DFT-r2SCAN predicts that Sc₄MgSi₂ (scandium magnesium silicide) (space group Cmcm) has a calculated E_gap of 0.00 eV.
DFT-HSE06 gives HgZn₂In₄Se₉ (mercury zinc indium selenide) (space group P3m1) (remark: without spin-orbit coupling) a calculated E_gap of 0.00 eV.
DFT-r2SCAN gives MgReN₃ (magnesium rhenium nitride) (space group Aem2) a crystallographic density Dx of 4.78 g cm⁻³ and an atomisation energy per atom of 5.08 eV per atom.
DFT-r2SCAN gives I1 O6 Ru1 Sr2 (space group R3̄) a magnetic moment of 0.00 μB per atom.
r²SCAN+U predicts that Cu2NiO4 (space group C2/c) has a shear modulus of 63 GPa and a Young's modulus (Y) of 166 GPa.
DFT-r2SCAN predicts that Cu2SiO3(O2) (space group P2/c) has a calculated smallest direct gap of 1.27 eV.
DFT-r2SCAN gives C1 Ge1 Zn1 (space group P3̄m1) a ΔEf of 0.36 eV per atom.
r²SCAN+U gives ScVO3 (space group P63mc) (remark: the magnetic order is undecided) a max. atomic moment of 1.49 Bohr magnetons, a Js of 0.41 T and a magnetic energy difference ΔE = E_other − EFM (lowest-energy other order) of 0.0 meV per magnetic atom.
DFT-r2SCAN gives Ta₂Ge (tantalum germanide) (space group I4/mmm) a ΔEf of -0.18 eV per atom.
DFT-r2SCAN predicts that a (011) slab of Fe₂TiO₅ (ferric titanate) (space group Cmcm) (remark: may be polar) has a specific surface energy of 1.13 J m⁻².
DFT-r2SCAN gives Co₄Pt₃Sb (cobalt platinum antimonide) (space group R3̄m) a max. atomic moment of 2.06 Bohr magnetons, a Js of 0.00 T, an unsigned degree of spin polarisation at EF of 0.00 % and a magnetic energy difference ΔE = E_other − EFM (lowest-energy other order) of -6 meV per magnetic atom.
r²SCAN+U gives Zn₃MnO₄ (zinc manganese oxide) (space group P3m1) an atomic volume of 12.2 A^3/atom.
DFT-HSE06 predicts that V2Se9 (space group C2/c) has a calculated E_gap of 1.63 eV.
DFT-r2SCAN predicts that CdGa₂O₂ (cadmium gallium oxide) (space group Cmc2₁) has a magnetic moment of 0.00 μB per atom.
DFT-r2SCAN predicts that Mg₃InN₃ (magnesium indium nitride) (space group P4₂/nmc) has a crystallographic density Dx of 4.09 g cm⁻³, an E_compound − E_competing phases of 71 meV per atom and an atomisation energy per atom of 3.74 eV per atom.
r²SCAN+U gives CsNiO₂ (cesium nickel oxide) (space group Fd3̄m) a calculated smallest direct gap of 1.83 eV.